Bi2Pb6S7Se2 [R-3m] was studied in r2SCAN+rVV10, where its ⟨V_Bader⟩(Pb) equals 24.2 Å^3, its ⟨V_Bader⟩(Bi) equals 23.9 Å^3, its ⟨V_Bader⟩(Se) equals 33.7 Å^3 and its ⟨V_Bader⟩(S) equals 27.7 Å^3.
Within r2SCAN, Sc2InAl5 [Amm2] is found to have a ⟨V_Bader⟩(Sc) of 12.0 Å^3, a ⟨V_Bader⟩(In) of 25.0 Å^3 and a ⟨V_Bader⟩(Al) of 19.2 Å^3.
Within r2SCAN+U, the potassium zinc manganese fluoride K3ZnMn2F9 [P-3m1] is found to have a ⟨V_Bader⟩(K) of 18.6 Å^3, a ⟨V_Bader⟩(Zn) of 8.3 Å^3, a ⟨V_Bader⟩(Mn) of 9.5 Å^3 and a ⟨V_Bader⟩(F) of 14.5 Å^3.
CsVOF3 [Pbam] was studied in r2SCAN+U, where its ⟨V_Bader⟩(Cs) equals 34.2 Å^3, its ⟨V_Bader⟩(V) equals 7.2 Å^3, its ⟨V_Bader⟩(O) equals 18.1 Å^3 and its ⟨V_Bader⟩(F) equals 14.3 Å^3.
Within r2SCAN, LiO5PTi [P-1] is found to have a ⟨V_Bader⟩(Li) of 3.3 Å^3, a ⟨V_Bader⟩(Ti) of 6.9 Å^3, a ⟨V_Bader⟩(P) of 2.7 Å^3 and a ⟨V_Bader⟩(O) of 14.7 Å^3.
Within r2SCAN, the tantalum vanadium gold nitride TaV2AuN [P4/mmm] is found to have a ⟨V_Bader⟩(Ta) of 13.5 Å^3, a ⟨V_Bader⟩(V) of 10.4 Å^3, a ⟨V_Bader⟩(Au) of 24.1 Å^3 and a ⟨V_Bader⟩(N) of 9.9 Å^3.
Within r2SCAN, the lithium erbium thulium sulfide Li2ErTmS4 [P2/m] is found to have a ⟨V_Bader⟩(Li) of 3.9 Å^3, a ⟨V_Bader⟩(Er) of 14.4 Å^3, a ⟨V_Bader⟩(Tm) of 14.0 Å^3 and a ⟨V_Bader⟩(S) of 30.5 Å^3.
Within r2SCAN, the yttrium bismuth fluoride YBi2F11 [Ibam] is found to have a ⟨V_Bader⟩(Y) of 12.0 Å^3, a ⟨V_Bader⟩(Bi) of 13.9 Å^3 and a ⟨V_Bader⟩(F) of 15.2 Å^3.